Computed values

reactant complex of the gas-phase abstraction Ir(MeCp)(chd) + OH → Ir(cyclo[C(CH2)CHCHCHCH])(chd) + H2O, doublet; chd: 1,3-cyclohexadiene / PW6B95-D3(BJ)//ωB97X-D3(BJ) (remark: not checked against measurements) / enthalpy minus the summed enthalpies of the isolated reactants, all at 298 K: -69.0 kJ mol⁻¹
reactant complex for MoOCl4(g) + Si(OH)(CH3)(OSiH3)2(g) → MoO(OSi(CH3)(OSiH3)2)Cl3(g) + HCl(g), singlet; second reactant: a molecular model of a silanol beside a methyl; surface modeled: a low-k organosilicate / r2SCAN-D4//ωB97X-D3(BJ) (remark: not checked against measurements) / enthalpy minus the summed enthalpies of the isolated reactants, all at 298 K: -62.5 kJ mol⁻¹
pre-reaction complex of the gas-phase ligand exchange NbCl5 + SiH(CH3)3 → NbHCl4 + SiCl(CH3)3, multiplicity: singlet / PBE0-D3(BJ)//ωB97X-D3(BJ) (remark: not checked against measurements) / enthalpy minus the summed enthalpies of the isolated reactants, all at 298 K: -46.4 kJ mol⁻¹
product complex (PC) for the ligand exchange WOF4(g) + AlH(CH3)2(g) → WH(O)F3(g) + Al(CH3)2F(g), multiplicity: singlet / PW6B95-D3(BJ)//ωB97X-D3(BJ) (ωB97X-V for some structures) (remark: not checked against measurements) / enthalpy minus the summed enthalpies of the isolated reactants, all at 298 K: -176.4 kJ mol⁻¹
the reactant complex of the gas-phase reaction HfCp2Cl2 + SiH3OSiOSiH3 → Hf(SiCl(OSiH3)2)Cp2Cl, singlet; second reactant: a molecular model of a twofold Si, which is a silylene; surface modeled: silica / PW6B95-D3(BJ)//ωB97X-D3(BJ) (remark: not checked against measurements) / enthalpy minus the summed enthalpies of the isolated reactants, all at 298 K: -35.1 kJ mol⁻¹
the reactant complex of the gas-phase ligand exchange Pt(CH2CHCH2)2 + AlCl3 → Pt(CH2CHCH2)Cl + Al(CH2CHCH2)Cl2, singlet / PW6B95-D3(BJ)//ωB97X-D3(BJ) (remark: not checked against measurements) / enthalpy minus the summed enthalpies of the isolated reactants, all at 298 K: -101.3 kJ mol⁻¹
the reactant complex of the gas-phase reaction MoOF4 + HOSiH2OSiH2OH → MoO(OSiH2OSiH2OH)F3 + HF, singlet; second reactant: a molecular model of a pair of neighbouring silanols; surface modeled: silica / ωB97M-V//ωB97X-D3(BJ) (remark: not checked against measurements) / enthalpy minus the summed enthalpies of the isolated reactants, all at 298 K: -78.9 kJ mol⁻¹
product complex for the gas-phase silylation reaction Al(CH3)2Cl + Si2H6 → Al(SiH3)(CH3)2 + SiH3Cl, multiplicity: singlet / r2SCAN-D4//ωB97X-D3(BJ) (remark: not checked against measurements) / enthalpy minus the summed enthalpies of the isolated reactants, all at 298 K: 58.1 kJ mol⁻¹
the reactant complex of the gas-phase oxidative addition Ru(C2H5)Cp(CO) + Si2H6 → Ru(C2H5)(SiH3)2Cp(CO), singlet / PW6B95-D3(BJ)//ωB97X-D3(BJ) (remark: not checked against measurements) / enthalpy minus the summed enthalpies of the isolated reactants, all at 298 K: -91.7 kJ mol⁻¹
reactant complex of the gas-phase protolysis Ir(EtCp)(cod) + HCl → Ir(cod)Cl + EtCpH, singlet; EtCpH: 1-ethylcyclopentadiene, cod: 1,5-cyclooctadiene / PBE0-D3(BJ)//ωB97X-D3(BJ) (remark: not checked against measurements) / enthalpy minus the summed enthalpies of the isolated reactants, all at 298 K: -33.0 kJ mol⁻¹
the reactant complex of the gas-phase reaction HfCpCl3 + Si(NH2)(OSiH3)3 → Hf(NH2)Cl3 + Si(OSiH3)3(cyclo[CHCHCHCHCH]), singlet; second reactant: a molecular model of an amino group on oxide; surface modeled: silicon oxynitride / r2SCAN-D4//ωB97X-D3(BJ) (remark: not checked against measurements) / enthalpy minus the summed enthalpies of the isolated reactants, all at 298 K: -49.7 kJ mol⁻¹
intermediate of the gas-phase insertion Ti(N(CH3)2)2Cl2 + SiH2 → Ti(N(CH3)2)2(SiH2Cl)Cl, S = 0, old bonds retained and new bonds formed, not on the reaction path / PW6B95-D3(BJ)//ωB97X-D3(BJ) (remark: not checked against measurements) / enthalpy minus the summed enthalpies of the isolated reactants, all at 298 K: -115.5 kJ mol⁻¹
ligand-transfer intermediate in the gas-phase reaction HfCl4 + AlH3 → HfHCl3 + AlH2Cl, singlet, both breaking and forming bonds present / PW6B95-D3(BJ)//ωB97X-D3(BJ) (remark: not checked against measurements) / enthalpy minus the summed enthalpies of the isolated reactants, all at 298 K: -110.8 kJ mol⁻¹
reactant complex of the gas-phase reaction H2O + Si(OH)3(Si(OH)3) → SiH(OH)3 + Si(OH)4, singlet; second reactant: a molecular model of an oxygen vacancy, which is an Si-Si bond; surface modeled: silica / ωB97M-V//ωB97X-D3(BJ) (remark: not checked against measurements) / enthalpy minus the summed enthalpies of the isolated reactants, all at 298 K: -38.7 kJ mol⁻¹
complex formed between Ga(CH3)3 and CH3 prior to the gas-phase abstraction yielding Ga(CH2)(CH3)2 and CH4, doublet state / PBE0-D3(BJ)//ωB97X-D3(BJ) (remark: not checked against measurements) / enthalpy minus the summed enthalpies of the isolated reactants, all at 298 K: -19.3 kJ mol⁻¹
pre-reaction complex of the gas-phase ligand exchange RuF5 + SiH2Cl2 → RuHF4 + SiHCl2F, spin quartet / ωB97M-V//ωB97X-D3(BJ) (remark: not checked against measurements) / enthalpy minus the summed enthalpies of the isolated reactants, all at 298 K: -85.7 kJ mol⁻¹
pre-reaction complex of the gas-phase ligand exchange SiCl(CH3)3 + AlH3 → SiHCl(CH3)2 + AlH2(CH3), multiplicity: singlet / PBE0-D3(BJ)//ωB97X-D3(BJ) (remark: not checked against measurements) / enthalpy minus the summed enthalpies of the isolated reactants, all at 298 K: -49.6 kJ mol⁻¹
the reactant complex of the gas-phase reaction Hf(CH3O)(MeCp)2(CH3) + cyclo[OSiH2OSiH2] → Hf(OSiH2OSiH2OCH3)(MeCp)2(CH3), singlet; second reactant: a molecular model of a siloxane ring of two Si; surface modeled: silica / PW6B95-D3(BJ)//ωB97X-D3(BJ) (remark: not checked against measurements) / enthalpy minus the summed enthalpies of the isolated reactants, all at 298 K: -46.6 kJ mol⁻¹
the reactant complex of the gas-phase protolysis SiH2Cl2 + N2H4 → SiH2ClNHNH2 + HCl, singlet / PBE0-D3(BJ)//ωB97X-D3(BJ) (remark: not checked against measurements) / enthalpy minus the summed enthalpies of the isolated reactants, all at 298 K: -28.9 kJ mol⁻¹
the reactant complex of the gas-phase silylation RhCl(CO)2 + Si2H6 → Rh(SiH3)(CO)2 + SiH3Cl, singlet / ωB97M-V//ωB97X-D3(BJ) (remark: not checked against measurements) / enthalpy minus the summed enthalpies of the isolated reactants, all at 298 K: -92.0 kJ mol⁻¹
ligand-transfer intermediate in the gas-phase reaction NbBr5 + BH3 → NbHBr4 + BH2Br, singlet, both breaking and forming bonds present / ωB97M-V//ωB97X-D3(BJ) (remark: not checked against measurements) / enthalpy minus the summed enthalpies of the isolated reactants, all at 298 K: -75.1 kJ mol⁻¹
product complex (PC) for the abstraction MoCl5(g) + SiH3(g) → MoCl4(g) + SiH3Cl(g), triplet electronic state / r2SCAN-D4//ωB97X-D3(BJ) (remark: not checked against measurements) / enthalpy minus the summed enthalpies of the isolated reactants, all at 298 K: -255.3 kJ mol⁻¹
product complex (PC) for the ligand exchange Co(CH2CHCH2)(CO)3(g) + SiH2Cl2(g) → CoH(CO)3(g) + SiHCl2CH2CHCH2(g), multiplicity: singlet / PW6B95-D3(BJ)//ωB97X-D3(BJ) (remark: not checked against measurements) / enthalpy minus the summed enthalpies of the isolated reactants, all at 298 K: -31.8 kJ mol⁻¹
reactant complex of the gas-phase abstraction MoO2(acac)2 + H → MoO2(CH3C(O)CHC(CH2)O)(acac) + H2, doublet; acac: acetylacetonate / ωB97M-V//ωB97X-D3(BJ) (remark: not checked against measurements) / enthalpy minus the summed enthalpies of the isolated reactants, all at 298 K: 0.8 kJ mol⁻¹
an intermediate of the gas-phase ligand exchange ZrF4 + Al(C2H5)3 → Zr(C2H5)F3 + Al(C2H5)2F, singlet, with both the old and the new bonds / ωB97M-V//ωB97X-D3(BJ) (remark: not checked against measurements) / enthalpy minus the summed enthalpies of the isolated reactants, all at 298 K: -99.3 kJ mol⁻¹
the reactant complex of the gas-phase reaction WCl5 + cyclo[OSiH2OSiH2OSiH2] → W(OSiH2OSiH2OSiH2Cl)Cl4, doublet; second reactant: a molecular model of a siloxane ring of three Si; surface modeled: silica / r2SCAN-D4//ωB97X-D3(BJ) (remark: not checked against measurements; strong spin-orbit coupling is left out) / enthalpy minus the summed enthalpies of the isolated reactants, all at 298 K: -42.2 kJ mol⁻¹
the product complex of the gas-phase reaction Si(CH3)2(N(CH3)2)2 + HOSiH2OSiH2OH → Si(CH3)2(N(CH3)2)(OSiH2OSiH2OH) + HN(CH3)2, singlet; second reactant: a molecular model of a pair of neighbouring silanols; surface modeled: silica / PBE0-D3(BJ)//ωB97X-D3(BJ) (remark: not checked against measurements) / enthalpy minus the summed enthalpies of the isolated reactants, all at 298 K: -134.7 kJ mol⁻¹
reactant complex of the gas-phase oxidative addition Rh(C2H4)Cp + CH3OH → RhH(C2H4)(CH3O)Cp, multiplicity: singlet / PBE0-D3(BJ)//ωB97X-D3(BJ) (remark: not checked against measurements) / enthalpy minus the summed enthalpies of the isolated reactants, all at 298 K: -63.6 kJ mol⁻¹
product complex of the gas-phase ligand exchange MoF6 + Al(N(CH3)2)3 → Mo(N(CH3)2)F5 + Al(N(CH3)2)2F, multiplicity: singlet / PBE0-D3(BJ)//ωB97X-D3(BJ) (ωB97X-V for some structures) (remark: not checked against measurements) / enthalpy minus the summed enthalpies of the isolated reactants, all at 298 K: -198.2 kJ mol⁻¹
reactant complex for gas-phase oxidative addition of HCl to IrCl(CO)2 to give IrHCl2(CO)2, multiplicity: singlet / ωB97M-V//ωB97X-D3(BJ) (remark: not checked against measurements) / enthalpy minus the summed enthalpies of the isolated reactants, all at 298 K: -73.5 kJ mol⁻¹
product complex (PC) for the ligand exchange HfCl4(g) + Al(CH3)3(g) → Hf(CH3)Cl3(g) + Al(CH3)2Cl(g), multiplicity: singlet / PBE0-D3(BJ)//ωB97X-D3(BJ) (remark: not checked against measurements) / enthalpy minus the summed enthalpies of the isolated reactants, all at 298 K: -78.6 kJ mol⁻¹
product complex (PC) for the ligand exchange MoCl4(g) + Al(CH3)3(g) → Mo(CH3)Cl3(g) + Al(CH3)2Cl(g), triplet electronic state / ωB97M-V//ωB97X-D3(BJ) (remark: not checked against measurements) / enthalpy minus the summed enthalpies of the isolated reactants, all at 298 K: -152.1 kJ mol⁻¹